Calculated properties

## Sc2Co3Al (P63/mmc), (10-12) surface
r2SCAN meta-GGA results
work function: 3.4 eV

## zirconium tantalum nitride (Zr3Ta2N4) (P63/mmc, #194), (10-15)-oriented surface
r2SCAN meta-GGA results
work function: 3.7 eV

## barium copper germanide (BaCuGe) (C2/m, #12), (130)-oriented surface
r2SCAN meta-GGA results
work function: 2.9 eV

## titanium nitride (Ti4N5) (P-1, #2), (13-1)-oriented surface
r2SCAN meta-GGA results
work function: 3.8 eV

## intermetallic Ru2ZnSn (Fm-3m, #225), (311)-oriented surface
r2SCAN+rVV10 results
work function: 4.3 eV

## rutile niobium dioxide, (100)-oriented surface
r2SCAN meta-GGA results
work function: 4.9 eV

## titanium vanadium silicide (Ti3V2Si3) (P63/mcm, #193), (0001)-oriented surface
r2SCAN meta-GGA results
work function: 3.7 eV

## zirconium diantimonide (P4/nmm, #129), (001)-oriented surface
r2SCAN+rVV10 results
work function: 4.9 eV